V2O5 in C2/m, #12, 600 K; r2SCAN+rVV10; phonon frequency below which 50% of the heat is carried: 90 cm^-1; phonon frequency below which 90% of the heat is carried: 597 cm^-1
(H3O)LiSO4 in Pna21; DFT-r2SCAN (remark: signs depend on the cell's orientation); piezoelectric charge coefficient d15: 7.5 pC/N; piezoelectric charge coefficient d24: -0.9 pC/N; piezoelectric charge coefficient d31: -0.8 pC/N; piezoelectric charge coefficient d32: -1.5 pC/N; piezoelectric charge coefficient d33: -1.7 pC/N